First-principles data

[r2SCAN] Hf2N2Se (#71): calculated E_g^dir = 2.396 eV
[CHGNet 0.3.0 (machine-learned potential)] Sn3SeTe2 (#156) (remark: without LO-TO splitting): top zone-centre optical mode = 82 cm^-1
[PET-OMAD-S (machine-learned potential)] La3Bi2S (Immm): E_f = -1.27 eV atom⁻¹
[B3LYP] Cs4Na2Li2TeSe3 (Fmm2), at 6 GPa: lowest ω_opt(Γ) (< 0 if imaginary) = 52.85 cm^-1
[r2SCAN+D3(BJ)-ATM] Au2RbCsF8 (#44): highest Γ-point phonon frequency of the simulation cell = 591.7 cm^-1
[PET-MAD-S 1.6+D3(BJ) (machine-learned potential)] Al2CuAgSe4 (#121): Voigt–Reuss–Hill shear modulus = 23.07 GPa, Young's modulus (Voigt–Reuss–Hill average) = 61.96 GPa, elastic stiffness coefficient c11 = 82.32 GPa, elastic stiffness coefficient c12 = 57.71 GPa, elastic stiffness coefficient c13 = 54.99 GPa, elastic stiffness coefficient c33 = 91.00 GPa
[PBEsol] Rh2CaSrGe2 (#99): electronic density of states near the Fermi level (within about 0.2 eV) = 0.594 states/eV per atom, Voigt–Reuss–Hill shear modulus = 35.31 GPa, Young's modulus (Voigt–Reuss–Hill average) = 86.45 GPa, elastic stiffness coefficient c11 = 143.4 GPa, elastic stiffness coefficient c12 = 54.31 GPa, elastic stiffness coefficient c13 = 38.23 GPa
[rev-vdW-DF2] SnPt2TiCa (#119) (remark: without LO-TO splitting): top zone-centre optical mode = 234 cm^-1
[HISS] MoB-type WB: electronic density of states near the Fermi level (within about 0.2 eV) = 0.234 states/eV per atom
[PBEsol] Ru2Mo3Cr (#166), under biaxial strain of +2.4% in the (11-20) plane: lowest ω_opt(Γ) (< 0 if imaginary) = 68.30 cm^-1
[SevenNet-l3i5 (machine-learned potential)] CaSb2S3O (#8): E_f = -0.98 eV atom⁻¹
[PET-OMat-S+D3(BJ) (machine-learned potential)] CdHg3SeTe3 (Amm2): cell volume per atom = 33.6 Å³ per atom
[HSE06] TaLuS4 (#13): lowest ω_opt(Γ) (< 0 if imaginary) = 65.41 cm^-1
[PET-MAD-S 1.6 (machine-learned potential)] InHgPTe (#160), under biaxial strain of -1.5% in the (10-10) plane: cell volume per atom = 29.4 Å³ per atom
[PBEsol] GaHg3Ba2 (#25): bulk modulus B = 30 GPa
[HSE06+D3] solid hydrogen peroxide (HO), 6 GPa: calculated E_g^dir = 7.426 eV